First-principles data

[r2SCAN+rVV10] antipolar orthorhombic (Pbca) Hf0.5Zr0.5O2 with Se on 6.25% of the anion sites, fully relaxed, single Hf16Zr16O60Se4 SQS (remark: the antipolar phase is strongly distorted): effective coordination number of Hf = 6.4, mean bond length of Hf = 2.143 Å, effective coordination number of Zr = 6.1, mean bond length of Zr = 2.152 Å, effective coordination number of O = 3.3, mean bond length of O = 2.142 Å